- InGa4As5 (R3m): r2SCAN meta-GGA theoretical min. direct gap 0.462 eV [experiment: Ga0.8In0.2As (alloy, F-43m): band gap = 1.13 eV (film, 300 K, direct, epitaxial single crystal on (100) GaAs, n = 1e17 to 1e18 cm-3, electroreflectance)]
- cadmium gallate spinel: DFT (PBEsol) unit-cell parameter a 8.637 angstrom [experiment: a = 8.57 Å (spinel)]